Calculated properties

Task: estimate the DFT-PBEsol result for the Cd$_{5}$S$_{2}$Se$_{2}$Te(100) surface (I-4m2) (d$_{slab}$ = 4.3 Å).
Answer: calculated minimum direct band gap 1.513 eV